crystal; space group; case; theory; remark; result
YAg2Al; Fm-3m; (110) surface, 9.5 Å film; r2SCAN+rVV10; doubtful: it includes the strain energy of another functional's geometry; surface energy σ 1.38 J m-2
B-niobium pentoxide; #15; Lu-on-Nb substitution, 1 out of 8; DD-r2SCANH; -; "calculated HOMO-LUMO gap 0.841 eV; total spin moment m_s of the cell 2 Bohr magnetons; largest local spin magnetic moment μ_spin 0.780 Bohr magnetons"
Pd8Al; I4/mmm; (001) surface, 7.7 Å film; vdW-DF; doubtful: it includes the strain energy of another functional's geometry; surface energy σ 1.38 J m-2
Nb4VMn5(1 0 1); #123; 8.8-Å-thick slab; r2SCAN; doubtful: a missing or small moment may come from starting with too little spin, or none; surface energy σ 3.39 J m-2
BaCrSeO6; C2; neutral Cu interstitial, 27-atom cell, from the pure elements; HSE06; doubtful: it includes the strain energy of another functional's geometry; E_form -0.97 eV
La2Au3ZnGa4; #115; neutral La-on-Au antisite (4-fold site), pure-element reservoirs, 30-atom supercell; HSE06; doubtful: it includes the strain energy of another functional's geometry; E_form 2.11 eV
TaNb5Ru6; #71; -; PBEsol; -; bulk modulus K 257 GPa
YRu2Ga2C; P4/mmm; -; v2-sregTM; -; electronic density of states near the Fermi level (within about 0.4 eV) 0.441 states/eV per atom